Simulation summary

Sr3V2O8 (strontium orthovanadate) (C2) | BLYP (remark: doubtful) | mean electron effective mass 2.09 m_e
B4 Os1 Pu1 (Cmmm), point defect B_i×, 24-atom cell, from the pure elements | GGA-PBEsol (remark: not the ground state) | formation energy 3.40 eV
Rh3 W1 (P6_3/mmc), point defect In_W, 1 in 6 | r²SCAN | substitution energy 0.11 eV
RbK3Na2As2 (P3m1), neutral Na vacancy (site 1 of 2), 32-atom cell, from the pure elements | DFT-LDA (remark: doubtful: it includes the strain energy of another functional's geometry) | formation energy 1.35 eV
Cu1 Ni1 Si1 Zn2 (P2/m) | r²SCAN | mean distance from Si to its 6 nearest neighbours 2.342 Å
HgZnS2 (Cm), (010) surface, 9.8 Å film | GGA-PBEsol | electron affinity 4.55 eV
Co2 Ge2 Ni1(11-20) slab (P-6m2), 7.7 Å film | r2SCAN+rVV10 (remark: not the ground state) | density of states within about 0.2 eV of the Fermi level 0.603 states/eV per atom | spin polarisation near the Fermi level -19.87 % | largest spin moment on one atom 1.629 μB
YTlSeTe (R3m), neutral Y vacancy, 28-atom cell, from the pure elements | r2SCAN+SOC (remark: doubtful: it includes the strain energy of another functional's geometry) | formation energy 6.88 eV